tetragonal PdO in P4$_2$/mmc, No. 131, hole-type charge carriers by HSE06+SOC -> Seebeck coefficient (1e+18 cm⁻³ doping, 600 K) 614 μV/K, Seebeck coefficient (1e+19 cm⁻³ doping, 600 K) 419 μV/K, Seebeck coefficient (1e+20 cm⁻³ doping, 600 K) 241 μV/K, Seebeck coefficient (1e+21 cm⁻³ doping, 600 K) 117 μV/K